Computed values

With PBEsol, we obtain for moly disilicide (MoSi2) in I4/mmm, No. 139 (C11b phase, under uniaxial compressive stress along [110]) a compressive Cauchy stress at a compressive strain of 12% of 69.7 GPa and a compressive Cauchy stress at a compressive strain of 14% of 80.9 GPa.